At the r2SCAN-D4/SMD//B3LYP-D4 level, Si-N bond scission by aqueous HCl in Si(NH2)3-NH2 (a model cluster for Si3N4) (associative route in 1 M pre-associated etchant with 3 extra explicit solvent waters, an alternative to the lowest-lying route located) (remark: this method missed its lab check; ωB97M-V's Si-N barriers are far below those from measured etch rates) shows a Gibbs free energy barrier at 25 °C (largest rise from the reactants or any preceding minimum) of 59.1 kJ/mol.

At the a collision-limit estimate on ωB97M-V//PBE0-D3(BJ) level, the gas-phase reaction Zn(EtCp)2 → Zn(EtCp) + EtCp (remark: not checked against measurements) shows a log₁₀ of the upper-bound high-pressure-limit rate coefficient in s⁻¹ at 200 °C of -6.6, a log₁₀ of the upper-bound high-pressure-limit rate coefficient in s⁻¹ at 300 °C of -1.8 and a log₁₀ of the upper-bound high-pressure-limit rate coefficient in s⁻¹ at 400 °C of 1.5.

At the harmonic transition-state theory on rev-vdW-DF2 level, the reaction CH2NH* → CHNH* + H* on Si-terminated PtSi(011) (axes b < a < c) (remark: this method missed its lab check on barriers) shows a log10 k_f(200 °C) in s⁻¹ of 1.7, a log10 k_f(300 °C) in s⁻¹ of 3.6, a log10 k_f(400 °C) in s⁻¹ of 5.0, a log10 of the reverse reaction rate per site in s⁻¹ at unit coverages and 300 °C of 6.4 and a log10 of the probability of reaction per surface impingement from the gas at 300 °C of 0.0.

According to r²SCAN, an O atom (bonded to 1 In, 1 Ga and 2 Zn; 2.87 Å from the defect) at an O vacancy (charge 0; the missing O was bonded to 1 In, 1 Ga and 1 Zn; nearest metals In at 1.1 Å, Zn at 1.8 Å, Ga at 2.9 Å, Zn at 3.1 Å and Zn at 3.3 Å) in amorphous InGaZnO_x (In/Ga/Zn molar ratio 1/1/4) (remark: such values missed their lab check; a learned potential made the glass) has a ¹⁷O QCC (C_Q) of 3.41 MHz and an electric field gradient asymmetry parameter of 0.62.